Calculations on the (010) face of Sc<sub>3</sub>NiZn<sub>2</sub> intermetallic (space group Cmmm) (20.6 Å thick film) with DFT-r2SCAN yield a calculated energy band gap of 0.00 eV.

With DFT-r2SCAN, we obtain for the (110) face of Sc<sub>3</sub>PdAg<sub>2</sub> intermetallic (space group P4/mmm) (9.4 Å thick film) a calculated energy band gap of 0.00 eV.

With DFT-PBEsol, we obtain for the (010) surface of La2IrPd (space group Amm2) (7.9 Å film) a calculated energy band gap of 0.00 eV.

Calculations on the (110) surface of Mo8Cr (space group I4/mmm) (13.1 Å film) with HSEsol yield a calculated energy band gap of 0.00 eV.

With N12, we obtain for the strontium platinum gallium germanide Sr<sub>3</sub>PtGa<sub>3</sub>Ge<sub>2</sub> (space group P-62m) a calculated energy band gap of 0.00 eV.

With DFT-r2SCAN, we obtain for the (101) face of TaNb<sub>4</sub>Ru<sub>5</sub> intermetallic (space group P4/m) (11.2 Å thick film) a calculated energy band gap of 0.00 eV.

Calculations on the (110) surface of TiRuFeAl (space group F-43m) (6.3 Å film) with BEEF-vdW yield a calculated energy band gap of 0.00 eV.

Calculations on IrPd<sub>2</sub>Sn<sub>4</sub> intermetallic (space group R-3m) with DFT-HSE06 yield a calculated energy band gap of 0.00 eV.

Calculations on Zn<sub>5</sub>S<sub>3</sub>Se<sub>2</sub> (space group C2) with GW (G0W0 from PBEsol) yield a calculated energy band gap of 2.95 eV.

Calculations on the (001) surface of Gd2CoAl4Ge2 (space group I4/mmm) (9.7 Å film) with DFT-PBEsol yield a calculated energy band gap of 0.00 eV.

Calculations on the (110) face of Ti<sub>2</sub>Pd<sub>2</sub>InBi intermetallic (space group I-42d) (6.6 Å thick film) with WC yield a calculated energy band gap of 0.00 eV.

Calculations on the (100) face of Au<sub>2</sub>SnBi intermetallic (space group Pmmn) (11.0 Å thick film) with DFT-HSE06 yield a calculated energy band gap of 0.00 eV.

Calculations on a (110) film of Nb8Pt (about 14 Å thick, with Ta for the outermost Nb) with vdW-DF-cx yield a calculated energy band gap of 0.00 eV.

Calculations on a (10-10) film of Sr2RhGa6 (about 10 Å thick (on the ordered crystal's own axes)) with vdW-DF-cx yield a calculated energy band gap of 0.00 eV.

As measured, bulk Y2C (R-3m) has a band gap of 0 eV (metallic, no gap). Calculations on the (11-20) surface of Y2C electride (space group R-3m) (10.7 Å film) with DFT-HSE06 yield a calculated energy band gap of 0.00 eV.

Calculations on the (11-20) face of hafnium cobalt nickel silicide Hf<sub>3</sub>Co<sub>2</sub>NiSi<sub>3</sub> (space group P3m1) (7.9 Å thick film) with DFT-HSE06 yield a calculated energy band gap of 0.00 eV.